Ba3(BO3)As (P63/mmc)
functional: HSE06
calculated least direct gap: 2.46 eV

Li2Zn2W2O9 (P-3c1), pair: Li Zn
functional: PET-MAD, in a cluster expansion on structures that the potential relaxed and DFT didn't
ordering energy by a learned potential's cluster expansion: 5 meV per atom

MgCd3Se4 (Pmn2_1), V_Se×, μ_Se at the Se-rich limit
functional: r²SCAN+rVV10
formation energy: 3.01 eV

W3Si4 (I4/mmm)
functional: r²SCAN+rVV10
formation energy: -0.29 eV/atom

AsN9 (P2_1/c), (12-1) surface
functional: r²SCAN+rVV10
surface energy: 0.17 J/m2

Zr2Ti3Ge4 (Pnma), (111) surface
functional: r²SCAN
work function: 4.16 eV

Y2IrGa8 (P4/mmm), (112) surface
functional: r²SCAN
work function: 4.05 eV

K2GeSe4 (P2_1/c)
functional: r²SCAN+rVV10
magnetic moment: 0.00 μB/atom

Au2Bi3 (P63/mmc)
functional: r²SCAN
formation energy: 0.02 eV/atom

CeMg2Rh (Cmcm), spin-paired calculation
functional: r²SCAN
volume: 21.9 Å³/atom

Ag2CrO4 (silver(I) chromate) (Pnma)
functional: HSE06
calculated least direct gap: 2.97 eV
density: 5.44 g/cm³
energy above competing phases: 16 meV/atom
measured: density 5.63 g/cm³ (298 K)

Lu16Cu15MoO48 (P-1)
functional: r²SCAN+U
formation energy: -2.33 eV/atom

CeSn3 (Pm-3m)
functional: the RPA on formation and cohesion (on r²SCAN's orbitals)
remark: from white Sn
formation energy by the RPA: -0.56 eV per atom
measured: formation enthalpy -49.08 kcal/mol (AuCu3 type, 298 K, DTA)

Rb2Zn3S4 (Ibam)
functional: HSE06
magnetic moment: 0.00 μB/atom

Cu2InO4 (I4_1/a), V_O×
functional: r²SCAN
change of the net moment by a vacancy: 0.00 μB

ZrCoZn (Imma)
functional: r²SCAN
volume: 15.3 Å³/atom